reaction WOCl4(g) + CH3OH(g) → W(s) + CO(g) + 1/2 O2(g) + 4 HCl(g) by rev-vdW-DF2 (remark: this method missed its lab check, putting depositions too far uphill) -> electronic reaction energy 5.33 eV, reaction free energy with each gas at 1 bar (200 °C) 2.63 eV, reaction free energy with each gas at 1 bar (300 °C) 2.16 eV, reaction free energy with each gas at 1 bar (400 °C) 1.69 eV
MoOCl$_4$(g) + 2 Al(CH$_3$)$_3$(g) = Mo(s) + 2 Al(CH$_3$)Cl$_2$(g) + CO(g) + 3 CH$_4$(g) by optB88-vdW//rev-vdW-DF2 (remark: this method missed its lab check, putting depositions too far uphill) -> electronic reaction energy -3.42 eV, reaction free energy with each gas at 1 bar (200 °C) -5.10 eV, reaction free energy with each gas at 1 bar (300 °C) -5.44 eV, reaction free energy with each gas at 1 bar (400 °C) -5.77 eV
reaction Sc(Me-amd)Cp2(g) + SiH3CH3(g) → ScSi(s) + 5/2 CpH(g) + 3/2 HCN(g) + 9/4 H2(g) + 1/4 N2(g) + CH4(g), Me-amd: N,N'-dimethylacetamidinate by r²SCAN+rVV10//rev-vdW-DF2 (remark: this method missed its lab check, putting depositions too far uphill) -> electronic reaction energy 6.27 eV, reaction free energy with each gas at 1 bar (200 °C) 2.20 eV, reaction free energy with each gas at 1 bar (300 °C) 1.47 eV, reaction free energy with each gas at 1 bar (400 °C) 0.74 eV
reaction Ni(acac)2(g) + 8 O2(g) → Ni(s) + 10 CO2(g) + 7 H2(g), acac: acetylacetonate by optB88-vdW//rev-vdW-DF2 (remark: this method missed its lab check, putting depositions too far uphill) -> electronic reaction energy -30.23 eV, reaction free energy with each gas at 1 bar (200 °C) -35.92 eV, reaction free energy with each gas at 1 bar (300 °C) -36.86 eV, reaction free energy with each gas at 1 bar (400 °C) -37.83 eV
reaction 1/2 [Cu(iPr-amd)]2(g) + 1/2 N2O(g) → Cu(s) + CH3CH(CH3)NC(CH3)NC(CH3)CH3(g) + 1/2 N2(g) + 1/2 H2O(g), iPr-amd: N,N'-diisopropylacetamidinate by rev-vdW-DF2 (remark: this method missed its lab check, putting depositions too far uphill) -> electronic reaction energy -0.84 eV, reaction free energy with each gas at 1 bar (200 °C) -1.87 eV, reaction free energy with each gas at 1 bar (300 °C) -2.07 eV, reaction free energy with each gas at 1 bar (400 °C) -2.26 eV
reaction 7 Al(CH3CH(CH2)CH3)3(g) + ZrI4(g) → ZrAl3(s) + 4 Al(CH3CH(CH2)CH3)2I(g) + 13 CH3C(CH2)CH3(g) + 13/2 H2(g) by rev-vdW-DF2 (remark: this method missed its lab check, putting depositions too far uphill) -> electronic reaction energy 7.70 eV, reaction free energy with each gas at 1 bar (200 °C) -5.15 eV, reaction free energy with each gas at 1 bar (300 °C) -7.44 eV, reaction free energy with each gas at 1 bar (400 °C) -9.74 eV
reaction 5 Mo(N(CH3)2)4(g) + 3/2 Si2H6(g) → Mo5Si3(s) + 29/2 HN(CH3)2(g) + 11/2 CH3NCH2(g) by rev-vdW-DF2 (remark: this method missed its lab check, putting depositions too far uphill) -> electronic reaction energy -5.31 eV, reaction free energy with each gas at 1 bar (200 °C) -14.76 eV, reaction free energy with each gas at 1 bar (300 °C) -16.77 eV, reaction free energy with each gas at 1 bar (400 °C) -18.76 eV
reaction Co(CO)3(NO)(g) + 2 SiH3N(CH3)2(g) → CoSi2(s) + HN(CH3)2(g) + HCN(g) + 4 CO(g) + 7/2 H2(g) + NH3(g) by r²SCAN+rVV10//rev-vdW-DF2 (remark: this method missed its lab check, putting depositions too far uphill) -> electronic reaction energy 2.59 eV, reaction free energy with each gas at 1 bar (200 °C) -2.57 eV, reaction free energy with each gas at 1 bar (300 °C) -3.53 eV, reaction free energy with each gas at 1 bar (400 °C) -4.48 eV
the reaction HfI4(g) + 1/2 Si2Cl6(g) + 7/2 H2(g) → HfSi(s) + 3 HCl(g) + 4 HI(g) by RPBE//rev-vdW-DF2 (remark: this method missed its lab check, putting depositions too far uphill) -> electronic reaction energy 5.40 eV, reaction free energy with each gas at 1 bar (200 °C) 3.89 eV, reaction free energy with each gas at 1 bar (300 °C) 3.60 eV, reaction free energy with each gas at 1 bar (400 °C) 3.32 eV
reaction MoCl5(g) + 9 SiH2I2(g) → MoSi2(s) + 9/2 SiI4(g) + 5/2 SiCl2(g) + 9 H2(g) by optB88-vdW//rev-vdW-DF2 (remark: this method missed its lab check, putting depositions too far uphill) -> electronic reaction energy -1.01 eV, reaction free energy with each gas at 1 bar (200 °C) -3.96 eV, reaction free energy with each gas at 1 bar (300 °C) -4.50 eV, reaction free energy with each gas at 1 bar (400 °C) -5.05 eV
the reaction Ir(hfac)(CO)2(g) + 5 NH3(g) → Ir(s) + 2 CO2(g) + 5 HCN(g) + 5/2 H2(g) + 6 HF(g), hfac: hexafluoroacetylacetonate by RPBE//rev-vdW-DF2 (remark: this method missed its lab check, putting depositions too far uphill) -> electronic reaction energy 4.46 eV, reaction free energy with each gas at 1 bar (200 °C) -3.30 eV, reaction free energy with each gas at 1 bar (300 °C) -4.68 eV, reaction free energy with each gas at 1 bar (400 °C) -6.07 eV
reaction Co(Me-amd)2(g) + 5/4 SiH4(g) → Co(s) + 5/4 [CH3][N]1[SiH]2[N]([CH3])[C]12[CH3](g) + 3/2 CH2NH(g) + 3/2 CH4(g), Me-amd: N,N'-dimethylacetamidinate by RPBE//rev-vdW-DF2 (remark: this method missed its lab check, putting depositions too far uphill) -> electronic reaction energy -0.69 eV, reaction free energy with each gas at 1 bar (200 °C) -2.04 eV, reaction free energy with each gas at 1 bar (300 °C) -2.34 eV, reaction free energy with each gas at 1 bar (400 °C) -2.63 eV